At the r2SCAN with semicore states level, an In atom (bonded to 6 O at 2.12 to 2.36 Å) (the higher in coupling of 2 such) in a-InGaO (In:Ga = 3:1) (non-defective cell, melt-quench realization 6) (remark: such values missed their lab check, which had only other elements; a learned potential made the glass) shows a ¹¹⁵In NQCC (C_Q) of -131 MHz. At the G0W0@ωB97X-D3(BJ)//ωB97X-D3(BJ) level, gaseous SiH(CF3) (name: hydrido(trifluoromethyl)silicon) (remark: not checked against measurements) shows an ionization energy of occupied level 9, counted from the highest, degenerate levels grouped of 23.3 eV, an ionization energy of occupied level 10, counted from the highest, degenerate levels grouped of 37.8 eV and an ionization energy of occupied level 11, counted from the highest, degenerate levels grouped of 40.2 eV. According to rev-vdW-DF2//r2SCAN+rVV10, the reaction Ba(C2H5)* + F* → Ba vacancy + BaF(C2H5)(g) at a top Ba atom (originally bonded to 7 F) on BaF2(111) facet (lateral cell area of 1.48 nm²) (remark: not checked against measurements) has a desorption energy (E_des) of the etch product of 5.15 eV. At the HSE06 level, Sc_Hf–Ga_Hf in ordered Hf0.5Zr0.5O2 (Pc) (polar orthorhombic phase, Hf and Zr in alternate (001) planes, charge -1, spin 1/2, about C1 symmetry, nucleus: O with 1 Ga at 2.00 Å, 1 Zr at 2.34 Å and 1 Sc at 2.41 Å, with the most spin) (remark: this charge is never the stable one) shows an a_iso(¹⁷O) of -49.2 MHz, an anisotropic ¹⁷O hyperfine coupling constant b (A∥ = a + 2b) of -124 MHz, a ¹⁷O nuclear quadrupole coupling e²Qq/h of -13.4 MHz, a quadrupolar asymmetry parameter ηQ of 0.41, an atomic spin population (Voronoi partitioning) of 0.834 electrons and a spin-up minus spin-down s occupation in the atom's PAW sphere of 0.012 electrons. According to RPBE//rev-vdW-DF2, Ni(CH2CHCH2)Cp adsorbed on Al/Ni-terminated NiAl(110) precovered with 10.7 H per nm² (simulation cell of 0.94 nm² in the surface plane) (remark: the same calculation in rev-vdW-DF2 missed its lab check on clean surfaces) has a formation energy referenced to the Ni(allyl)Cp molecule in the gas phase of 0.23 eV and a change in adsorption energy relative to the clean surface (positive = weaker binding) of 0.06 eV. According to r2SCAN molecular dynamics, the recoil ejection of N from the surface of initially bare Cu(110), then modified (added N: 11.2 per nm²) (kick along the outward normal to the N atom, which has 4 N-Cu bonds to the surface and is outermost, 0.72 nm² cell at 0 K) (remark: this method missed its lab check on differences between elements' cohesive energies; from the kinematics of one elastic head-on hit from behind, so not a sputtering threshold) has an incident He ion energy Ei at which T_max reaches the recoil threshold of 8.69 eV, an incident Ne ion energy Ei at which T_max reaches the recoil threshold of 6.21 eV, an incident Ar ion energy Ei at which T_max reaches the recoil threshold of 7.82 eV, an incident Kr ion energy Ei at which T_max reaches the recoil threshold of 12.2 eV, an incident Xe ion energy Ei at which T_max reaches the recoil threshold of 17.3 eV and a threshold electron energy for knock-on ejection of 37.0 keV. At the HSE06 on r2SCAN+rVV10 geometries level, strontium and tungsten co-doped ZrO2, monoclinic P21/c polymorph, 3.12% and 3.12% of cation sites respectively (zero pressure, one Zr30SrWO64 SQS) (remark: not checked against measurements) shows a calculated electronic band gap (counting any defect levels) of 3.8 eV. At the r2SCAN on r2SCAN+rVV10 geometries level, intact adsorbed HfI4 on clean (-111)-oriented monoclinic ZrO2 surface (adsorbed at a surface density of 0.75 × 10¹⁴ per cm²) shows a vacuum level (VL) shift due to the adsorbate, referenced to the adsorbate-free surface of 1.01 eV. According to rev-vdW-DF2, the reaction Ir(EtCp)(cod)* → Ir(cyclo[CCH2CH2CHCHCH2CH2CH])(EtCp)* + H* on Ir(100) (cod: 1,5-cyclooctadiene) (remark: this method puts whole depositions too far uphill; an adsorbate's ring lies on the surface, and has nearly left its metal) has a surface reaction energy ΔE, each adsorbate in its own cell of -3.50 eV. At the RPBE on rescaled r2SCAN geometries level, the H-O pair (interstitial H and interstitial O) in Rh (Fm-3m) (108-site supercell) (remark: not checked against measurements) shows a binding energy of the lowest-energy configuration found (positive = attractive) of 0.009 eV. According to HSE06 ΔSCF on r2SCAN geometries, Cl on S's site next to Na on Zn's site in zinc-blende ZnS (F-43m) (charge 0, atom: S with 3 Zn at 2.28 Å and 1 Na at 2.56 Å, 2.6 Å from the defect) (remark: such values missed their lab check, which had only other elements) has a S 2p core-level shift (CLS) referenced to the ideal bulk crystal of -0.65 eV. According to r2SCAN, a Ga atom (bonded to 4 O; 2.64 Å from the defect) at an O vacancy (charge +2; the missing O was bonded to 2 Ga and 1 Zn; nearest metals Ga at 2.3 Å, Zn at 2.4 Å, Ga at 2.6 Å, Ga at 3.5 Å and Ga at 3.6 Å) in a-In–Ga–Zn–O with cation ratio In:Ga:Zn = 1:4:1 (remark: not checked against measurements; a learned potential made the glass; without the cell's charged background, about 0.2 eV higher per unit of positive charge; with the core hole its sign may differ) has a Ga 1s binding energy shift in the initial-state approximation, relative to the Ga mean in the pristine film of 0.02 eV and an initial-state contribution to the Ga 1s binding energy shift, referenced to the same atom with no defect present of 0.53 eV. According to PBEsol on r2SCAN geometries, dissolved Pd in MoP (P-6m2) (rich limits set by the pure elements or spontaneous vacancies, ignoring other compounds) (remark: not checked against measurements) has an equilibrium interstitial diffusion activation energy Q in the Mo-rich limit, measured from its lowest-energy site of 5.13 eV and an equilibrium interstitial diffusion activation energy Q in the P-rich limit, measured from its lowest-energy site of 6.64 eV. According to optB88-vdW//rev-vdW-DF2, SiI3OCH3 on the Si-terminated ZrSi2(021) surface (axes c < a < b) (remark: the same calculation in rev-vdW-DF2 missed its lab check on binding energies) has a harmonic ΔG_ads at 200 °C, 10 Pa of 0.44 eV, a harmonic ΔG_ads at 300 °C, 10 Pa of 0.72 eV and a harmonic ΔG_ads at 400 °C, 10 Pa of 1.00 eV. At the rev-vdW-DF2 level, SiH3SiH2SiH2(a) → SiH3SiH2(a) + SiH2(a), Ti5Si3(0001), Si/Ti termination (remark: not checked against measurements; the program warned about an electronic state; an adsorbate has partly split) shows a surface reaction energy ΔE, each adsorbate in its own cell of -0.80 eV. At the r2SCAN level, a vacancy of O next to interstitial H in monoclinic HfO2 (P21/c) (on the O site with 3 Hf neighbours at a mean 2.08 Å, net spin 1 μB at charge 0 and 0 μB at charge -1, in a metastable form at charge -1) (remark: one charge is never the lowest (negative U); one vibration describes it poorly; from an extrapolated curve; such barriers missed their lab check, and real ones can be far lower) shows a height of the crossing point above the initial-state minimum in the configuration coordinate diagram, electron capture at q = 0 of 0.26 eV.